r2SCAN run on rhombohedral Ta₆Nb (space group No. 148), (112̄0) face, 12.3 Å thin film finished: work function = 4.2 eV
PBEsol run on TiPdIn, (101̄0) slab, thickness ≈ 8 Å finished: work function = 4.9 eV
MACE-MPA-0 (machine-learned potential) run on orthorhombic Ni₃Al₂ (space group No. 43) finished: formation energy = -0.5 eV/atom
PBEsol run on hexagonal Ti₄AuN₃ (space group No. 194) finished: bulk modulus = 235 GPa
PET-OMat-S (machine-learned potential) run on rhombohedral ordered Cd₀.₈Zn₀.₂Se (space group No. 160) (remark: without LO-TO splitting) finished: highest zone-center phonon = 209 cm-1
PET-OMat-S (machine-learned potential) run on orthorhombic ordered Cs₀.₅Rb₁.₅IrClBr₅ (space group No. 25) finished: bulk modulus = 10 GPa
TASK run on YPd2Si2 (space group I4/mmm) finished: density of states within about 0.4 eV of the Fermi level = 0.425 states/eV per atom
r²SCAN+SOC run on rhombohedral La₂BiS (space group No. 166), (112̄0) face, 10.9 Å thin film finished: density of states within about 0.2 eV of the Fermi level = 0.455 states/eV per atom